Relaxed structures from a DFT study of Ti on Ga's site at the As core of the Lomer edge dislocation in GaAs (F-43m)

They can include metastable forms and reference structures, such as a clean host or a free molecule. Learned potentials proposed many of the starting structures, and made any amorphous part.

The defect in the dipole's cell (As280Ga279Ti, net moment 1 μB), relaxed in r2SCAN:
560
Lattice="19.9079 -20.1493 -2.0116 19.9108 20.1493 1.9971 0 0 16.0337" pbc="T T T"
Ga 19.968 -17.997 -0.004
As 22.057 -16.56 -0.007
As 18.104 -16.489 0.002
Ga 24.433 -12.283 -0.009
Ga 20.443 -12.246 -0.007
Ga 16.545 -12.143 -0.006
Ga 12.631 -11.98 -0.007
As 26.511 -10.884 -0.01
As 18.531 -10.755 -0.006
As 22.455 -10.81 -0.009
As 10.615 -10.676 -0.005
As 14.637 -10.68 -0.006
Ga 8.632 -6.676 -0.003
Ga 12.596 -6.675 -0.005
Ga 16.495 -6.565 -0.006
Ga 20.364 -6.477 -0.008
Ga 24.372 -6.47 -0.01
Ga 28.457 -6.383 -0.011
Ga 32.575 -6.373 -0.012
As 10.614 -5.362 -0.004
As 6.726 -5.224 -0.003
As 14.502 -5.225 -0.005
As 18.352 -5.038 -0.007
As 22.314 -5.029 -0.009
As 26.349 -4.977 -0.01
As 34.68 -4.958 -0.012
As 30.511 -4.858 -0.012
Ga 9.401 -1.239 -0.004
Ga 11.834 -1.24 -0.004
Ga 5.563 -0.823 -0.001
Ga 15.676 -0.822 -0.007
Ga 1.563 -0.742 0
Ga 19.686 -0.743 -0.007
Ga 23.718 -0.7 -0.009
Ti 33.352 -0.677 -0.012
Ga 37.358 -0.654 -0.013
Ga 27.813 -0.619 -0.01
As 19.557 -19.401 1.996
Ga 18.303 -15.084 2.006
Ga 22.263 -15.139 1.998
As 20.337 -13.665 2
As 24.35 -13.736 1.996
As 16.475 -13.522 1.997
Ga 18.528 -9.362 1.998
Ga 22.453 -9.366 1.996
Ga 26.496 -9.396 1.994
Ga 30.523 -9.401 1.993
Ga 10.615 -9.333 1.999
Ga 14.625 -9.334 1.998
As 8.606 -8.018 2.001
As 12.623 -8.017 1.999
As 16.576 -7.934 1.998
As 20.468 -7.901 1.997
As 24.461 -7.929 1.995
As 28.506 -7.878 1.994
Ga 10.615 -4.03 2
Ga 6.845 -3.864 2.001
Ga 14.386 -3.864 2
Ga 18.157 -3.626 1.997
Ga 22.125 -3.598 1.996
Ga 26.211 -3.523 1.995
Ga 34.809 -3.498 1.998
Ga 30.481 -3.39 2.012
As 8.791 -2.512 2
As 12.439 -2.514 2.001
As 5.121 -2.214 2.002
As 16.109 -2.214 1.998
As 20.045 -2.149 1.997
As 24.052 -2.119 1.995
As 36.99 -2.101 1.981
As 28.208 -2.027 1.996
As 32.745 -2.042 2.034
Ga 8.188 1.91 2.002
Ga 13.05 1.91 1.999
Ga 4.064 2.1 2.005
Ga 17.178 2.098 1.997
Ga 21.19 2.146 1.996
Ga 25.128 2.203 1.994
Ga 35.971 2.237 1.992
Ga 28.791 2.672 1.986
Ga 32.271 2.65 1.971
As 10.618 3.108 2.001
As 6.247 3.469 2.002
As 14.992 3.468 1.999
As 19.096 3.584 1.997
As 23.067 3.636 1.996
As 26.771 3.929 1.993
As 34.284 3.922 1.987
As 30.538 4.256 1.983
Ga 8.601 7.719 2.001
Ga 12.634 7.72 2
Ga 16.71 7.867 1.998
Ga 20.701 7.901 1.997
Ga 24.596 8.006 1.995
Ga 28.513 8.166 1.992
As 10.617 9.244 2
As 14.63 9.268 1.999
As 18.687 9.339 1.998
As 22.61 9.396 1.995
As 26.505 9.467 1.994
Ga 24.644 13.585 1.995
Ga 16.755 13.693 1.999
Ga 20.771 13.677 1.997
As 18.819 15.126 1.998
As 22.785 15.112 1.996
Ga 19.951 -18.002 4.001
As 22.045 -16.565 4
As 18.075 -16.51 4.001
Ga 24.432 -12.283 4
Ga 20.442 -12.245 4.004
Ga 16.542 -12.144 4
Ga 12.63 -11.982 4.002
As 26.51 -10.885 3.999
As 18.53 -10.756 4.002
As 22.454 -10.81 4.001
As 10.615 -10.676 4.003
As 14.636 -10.68 4.002
Ga 8.633 -6.677 4.005
Ga 12.596 -6.676 4.003
Ga 16.495 -6.566 4.003
Ga 20.364 -6.477 4.001
Ga 24.373 -6.47 4
Ga 28.456 -6.389 4.003
Ga 32.578 -6.377 3.996
As 10.614 -5.363 4.004
As 6.727 -5.225 4.005
As 14.502 -5.226 4.004
As 18.352 -5.039 4.001
As 22.314 -5.029 4
As 26.35 -4.978 3.999
As 34.69 -4.967 3.997
As 30.508 -4.872 4.01
Ga 9.399 -1.238 4.004
Ga 11.833 -1.239 4.004
Ga 5.554 -0.823 4.006
Ga 15.677 -0.822 4.002
Ga 1.542 -0.741 4.007
Ga 19.689 -0.743 4.001
Ga 23.725 -0.7 3.999
Ga 37.321 -0.692 3.992
Ga 27.815 -0.622 4
Ga 33.221 -0.623 4.018
As 7.751 0.529 4.006
As 13.481 0.529 4.003
As 3.679 0.695 4.008
As 17.553 0.695 4.001
As 21.584 0.744 4
As 25.62 0.816 4
As 35.431 0.828 3.986
As 29.28 1.342 3.997
As 31.768 1.345 3.996
Ga 10.618 4.634 4.005
Ga 6.406 4.911 4.007
Ga 14.831 4.91 4.003
Ga 18.883 5.008 4.001
Ga 22.85 5.053 4
Ga 26.679 5.302 3.997
Ga 34.37 5.299 3.991
Ga 30.533 5.564 3.988
As 8.584 6.215 4.005
As 12.652 6.215 4.004
As 16.794 6.413 4.002
As 20.813 6.477 4.001
As 24.665 6.629 3.999
As 28.522 6.826 3.992
As 32.536 6.833 3.994
Ga 14.64 10.759 4.003
Ga 18.685 10.786 4.001
Ga 22.611 10.79 3.999
Ga 26.516 10.813 3.998
As 16.674 12.226 4.001
As 24.564 12.215 3.999
As 12.628 12.277 4.003
As 20.67 12.252 4.001
Ga 22.981 16.524 4.001
Ga 19.006 16.561 4
As 21.094 18.003 4
As 19.555 -19.403 6.005
Ga 18.291 -15.095 6.005
Ga 22.258 -15.141 6.004
As 20.329 -13.672 6.005
As 24.346 -13.738 6.003
As 16.476 -13.519 6.006
Ga 18.527 -9.362 6.006
Ga 22.453 -9.365 6.004
Ga 26.496 -9.397 6.004
Ga 10.614 -9.335 6.008
Ga 14.624 -9.335 6.007
As 8.606 -8.019 6.009
As 12.622 -8.018 6.007
As 16.575 -7.935 6.007
As 20.467 -7.901 6.005
As 24.462 -7.929 6.004
As 28.506 -7.882 6.005
Ga 10.615 -4.03 6.008
Ga 6.845 -3.864 6.009
Ga 14.386 -3.864 6.008
Ga 18.158 -3.626 6.005
Ga 22.127 -3.597 6.004
Ga 26.216 -3.521 6.003
Ga 34.834 -3.516 6.004
Ga 30.517 -3.363 6.003
As 8.791 -2.512 6.008
As 12.439 -2.513 6.009
As 5.121 -2.215 6.011
As 16.109 -2.214 6.006
As 20.046 -2.149 6.005
As 24.055 -2.119 6.004
As 36.993 -2.113 5.998
As 28.218 -2.025 6.003
As 32.828 -2.026 6.014
Ga 8.183 1.91 6.01
Ga 13.05 1.91 6.007
Ga 4.055 2.098 6.012
Ga 17.179 2.098 6.005
Ga 21.19 2.145 6.004
Ga 25.127 2.205 6.004
Ga 35.924 2.207 5.995
Ga 28.792 2.68 6.001
Ga 32.259 2.683 6.001
As 10.617 3.107 6.008
As 6.241 3.468 6.01
As 14.992 3.468 6.007
As 19.096 3.584 6.006
As 23.066 3.637 6.005
As 26.769 3.931 6.002
As 34.282 3.933 6
As 30.524 4.277 6
Ga 8.601 7.719 6.01
Ga 12.634 7.719 6.008
Ga 16.71 7.867 6.006
Ga 20.701 7.901 6.005
Ga 24.596 8.006 6.003
Ga 28.514 8.164 5.997
As 10.617 9.244 6.008
As 14.63 9.268 6.007
As 18.687 9.339 6.005
As 22.61 9.396 6.004
As 26.506 9.465 6.001
Ga 24.645 13.583 6.004
Ga 16.764 13.687 6.004
Ga 20.773 13.676 6.005
As 18.823 15.127 6.004
As 22.787 15.11 6.005
Ga 19.951 -18.002 8.01
As 22.045 -16.565 8.008
As 18.075 -16.51 8.009
Ga 24.431 -12.285 8.006
Ga 20.442 -12.246 8.006
Ga 16.542 -12.144 8.012
Ga 12.63 -11.982 8.013
As 26.509 -10.888 8.006
As 18.529 -10.756 8.01
As 22.454 -10.811 8.006
As 10.615 -10.677 8.014
As 14.636 -10.68 8.011
Ga 8.633 -6.677 8.013
Ga 12.597 -6.676 8.011
Ga 16.496 -6.565 8.011
Ga 20.365 -6.477 8.008
Ga 24.375 -6.469 8.007
Ga 28.464 -6.381 8.006
Ga 32.582 -6.378 8.005
As 10.614 -5.363 8.012
As 6.728 -5.225 8.013
As 14.502 -5.225 8.012
As 18.353 -5.038 8.009
As 22.315 -5.029 8.008
As 26.353 -4.976 8.007
As 34.694 -4.975 8.005
As 30.522 -4.857 8.005
Ga 9.398 -1.238 8.012
Ga 11.833 -1.238 8.013
Ga 5.553 -0.823 8.015
Ga 15.677 -0.822 8.01
Ga 1.541 -0.742 8.016
Ga 19.69 -0.743 8.009
Ga 23.725 -0.699 8.008
Ga 37.324 -0.696 8.003
Ga 27.816 -0.621 8.006
Ga 33.237 -0.613 8.004
As 7.75 0.529 8.014
As 13.481 0.53 8.011
As 3.678 0.695 8.016
As 17.553 0.695 8.009
As 21.584 0.744 8.009
As 25.62 0.816 8.008
As 35.432 0.822 8.003
As 29.281 1.343 8.006
As 31.769 1.345 8.005
Ga 10.617 4.633 8.013
Ga 6.403 4.91 8.014
Ga 14.831 4.91 8.011
Ga 18.883 5.008 8.01
Ga 22.849 5.053 8.009
Ga 26.679 5.304 8.007
Ga 34.373 5.306 8.004
Ga 30.526 5.577 8.005
As 8.582 6.214 8.013
As 12.652 6.214 8.012
As 16.794 6.413 8.011
As 20.812 6.478 8.009
As 24.664 6.629 8.007
As 28.515 6.835 8.006
As 32.535 6.836 8.004
Ga 10.617 10.747 8.013
Ga 14.642 10.757 8.012
Ga 18.687 10.785 8.01
Ga 22.611 10.79 8.008
Ga 26.518 10.81 8.007
As 16.677 12.225 8.009
As 24.566 12.213 8.007
As 12.63 12.275 8.012
As 20.671 12.252 8.009
Ga 22.982 16.524 8.009
Ga 19.012 16.557 8.01
As 21.095 18.002 8.009
As 19.557 -19.401 10.015
Ga 18.303 -15.084 10.005
Ga 22.263 -15.139 10.011
As 20.337 -13.666 10.01
As 24.349 -13.736 10.011
As 16.475 -13.522 10.016
Ga 18.528 -9.362 10.014
Ga 22.453 -9.366 10.011
Ga 26.496 -9.398 10.009
Ga 10.615 -9.333 10.017
Ga 14.625 -9.334 10.015
As 8.606 -8.018 10.018
As 12.623 -8.017 10.016
As 16.576 -7.934 10.015
As 20.468 -7.901 10.013
As 24.462 -7.93 10.01
As 28.506 -7.883 10.006
Ga 10.615 -4.03 10.017
Ga 6.845 -3.864 10.017
Ga 14.386 -3.864 10.016
Ga 18.158 -3.626 10.013
Ga 22.127 -3.597 10.012
Ga 26.216 -3.521 10.011
Ga 34.834 -3.515 10.006
Ga 30.517 -3.363 10.007
As 8.791 -2.512 10.017
As 12.439 -2.513 10.017
As 5.121 -2.215 10.019
As 16.109 -2.214 10.014
As 20.046 -2.149 10.013
As 24.055 -2.119 10.012
As 36.993 -2.113 10.009
As 28.218 -2.025 10.01
As 32.828 -2.026 9.994
Ga 8.183 1.91 10.018
Ga 13.05 1.91 10.015
Ga 4.055 2.098 10.02
Ga 17.179 2.098 10.014
Ga 21.19 2.146 10.013
Ga 25.127 2.205 10.013
Ga 35.924 2.207 10.011
Ga 28.791 2.68 10.011
Ga 32.259 2.684 10.008
As 10.617 3.107 10.017
As 6.241 3.468 10.018
As 14.992 3.468 10.015
As 19.096 3.584 10.014
As 23.066 3.637 10.013
As 26.769 3.931 10.011
As 34.282 3.933 10.009
As 30.524 4.277 10.01
Ga 8.601 7.718 10.017
Ga 12.635 7.719 10.016
Ga 16.71 7.867 10.015
Ga 20.701 7.901 10.014
Ga 24.596 8.006 10.012
Ga 28.513 8.164 10.014
As 10.617 9.243 10.017
As 14.631 9.267 10.016
As 18.687 9.34 10.015
As 22.61 9.396 10.013
As 26.506 9.465 10.013
Ga 24.646 13.583 10.011
Ga 16.766 13.682 10.016
Ga 20.774 13.675 10.014
As 18.824 15.125 10.015
As 22.788 15.111 10.013
Ga 19.968 -17.997 12.014
As 22.057 -16.56 12.015
As 18.104 -16.49 12.009
Ga 24.432 -12.283 12.015
Ga 20.443 -12.246 12.016
Ga 16.545 -12.143 12.019
Ga 12.631 -11.98 12.021
As 26.511 -10.885 12.014
As 18.531 -10.755 12.018
As 22.455 -10.81 12.015
As 10.615 -10.676 12.021
As 14.638 -10.68 12.019
Ga 8.632 -6.676 12.022
Ga 12.597 -6.675 12.02
Ga 16.496 -6.565 12.019
Ga 20.364 -6.477 12.017
Ga 24.372 -6.47 12.014
Ga 28.456 -6.389 12.008
Ga 32.578 -6.377 12.014
As 10.614 -5.362 12.021
As 6.727 -5.225 12.022
As 14.502 -5.225 12.02
As 18.352 -5.038 12.018
As 22.314 -5.029 12.016
As 26.35 -4.978 12.014
As 34.689 -4.966 12.014
As 30.507 -4.873 12
Ga 9.399 -1.238 12.021
Ga 11.833 -1.239 12.021
Ga 5.554 -0.823 12.024
Ga 15.677 -0.822 12.018
Ga 1.542 -0.741 12.026
Ga 19.689 -0.743 12.018
Ga 23.724 -0.699 12.016
Ga 37.321 -0.692 12.015
Ga 27.815 -0.622 12.013
Ga 33.22 -0.622 11.991
As 7.75 0.529 12.023
As 13.481 0.53 12.019
As 3.679 0.695 12.025
As 17.553 0.695 12.018
As 21.583 0.744 12.017
As 25.619 0.816 12.017
As 35.431 0.828 12.02
As 29.28 1.342 12.015
As 31.768 1.346 12.013
Ga 10.618 4.634 12.021
Ga 6.405 4.911 12.022
Ga 14.831 4.91 12.02
Ga 18.883 5.009 12.018
Ga 22.85 5.053 12.018
Ga 26.679 5.302 12.016
Ga 34.371 5.299 12.018
Ga 30.533 5.565 12.022
As 8.584 6.214 12.021
As 12.652 6.214 12.021
As 16.795 6.413 12.019
As 20.812 6.477 12.018
As 24.665 6.629 12.016
As 28.522 6.827 12.02
As 32.536 6.833 12.015
Ga 10.616 10.747 12.021
Ga 14.642 10.757 12.02
Ga 18.686 10.785 12.021
Ga 22.611 10.79 12.017
Ga 26.516 10.813 12.016
As 16.676 12.225 12.022
As 24.565 12.215 12.016
As 12.63 12.275 12.021
As 20.67 12.252 12.019
Ga 22.982 16.524 12.017
Ga 19.012 16.557 12.019
As 21.095 18.002 12.018
As 19.594 -19.394 14.022
Ga 18.303 -15.084 14.022
Ga 22.264 -15.138 14.021
As 20.338 -13.666 14.021
As 24.351 -13.735 14.02
As 16.477 -13.521 14.023
Ga 18.528 -9.362 14.023
Ga 22.453 -9.366 14.02
Ga 26.497 -9.396 14.019
Ga 30.523 -9.401 14.018
Ga 10.615 -9.332 14.025
Ga 14.625 -9.334 14.023
As 8.606 -8.018 14.026
As 12.623 -8.017 14.024
As 16.577 -7.934 14.023
As 20.468 -7.901 14.021
As 24.461 -7.929 14.019
As 28.506 -7.878 14.017
Ga 10.615 -4.03 14.025
Ga 6.845 -3.864 14.026
Ga 14.386 -3.864 14.024
Ga 18.157 -3.626 14.022
Ga 22.125 -3.598 14.02
Ga 26.21 -3.523 14.018
Ga 34.807 -3.497 14.014
Ga 30.481 -3.39 13.998
As 8.791 -2.512 14.025
As 12.439 -2.514 14.025
As 5.121 -2.214 14.028
As 16.109 -2.214 14.023
As 20.045 -2.149 14.022
As 24.051 -2.119 14.02
As 36.989 -2.101 14.026
As 28.208 -2.027 14.017
As 32.743 -2.04 13.976
Ga 8.187 1.91 14.027
Ga 13.05 1.91 14.024
Ga 4.063 2.099 14.028
Ga 17.178 2.098 14.022
Ga 21.19 2.146 14.021
Ga 25.127 2.203 14.023
Ga 35.97 2.236 14.015
Ga 28.791 2.673 14.026
Ga 32.271 2.652 14.037
As 10.619 3.108 14.025
As 6.247 3.469 14.027
As 14.992 3.468 14.024
As 19.096 3.584 14.022
As 23.067 3.636 14.021
As 26.771 3.929 14.02
As 34.285 3.922 14.022
As 30.537 4.256 14.026
Ga 8.601 7.719 14.026
Ga 12.634 7.719 14.025
Ga 16.71 7.867 14.024
Ga 20.701 7.901 14.022
Ga 24.596 8.007 14.021
Ga 28.513 8.166 14.021
As 10.617 9.244 14.026
As 14.63 9.268 14.025
As 18.687 9.339 14.024
As 22.61 9.396 14.021
As 26.505 9.467 14.02
Ga 24.644 13.584 14.02
Ga 16.764 13.688 14.028
Ga 20.772 13.676 14.023
As 18.823 15.128 14.025
As 22.787 15.111 14.021
As 7.756 0.53 16.031
As 13.481 0.529 16.028
As 3.692 0.697 16.033
As 17.552 0.695 16.026
As 21.58 0.744 16.025
As 25.614 0.811 16.025
As 35.496 0.885 16.021
As 31.778 1.248 16.02
As 29.279 1.332 16.023
Ga 10.619 4.634 16.03
Ga 6.407 4.911 16.031
Ga 14.831 4.91 16.028
Ga 18.884 5.008 16.027
Ga 22.85 5.052 16.026
Ga 26.679 5.302 16.023
Ga 34.374 5.302 16.021
Ga 30.531 5.568 16.022
As 8.584 6.215 16.03
As 12.652 6.215 16.029
As 16.794 6.413 16.028
As 20.813 6.477 16.026
As 24.665 6.629 16.024
As 28.52 6.829 16.023
As 32.537 6.834 16.021
Ga 14.64 10.759 16.029
Ga 18.685 10.786 16.028
Ga 22.611 10.79 16.025
Ga 26.515 10.814 16.024
As 16.674 12.226 16.03
As 24.564 12.215 16.024
As 12.627 12.277 16.03
As 20.67 12.252 16.027
Ga 22.981 16.524 16.025
Ga 19.005 16.561 16.03
As 21.094 18.003 16.027
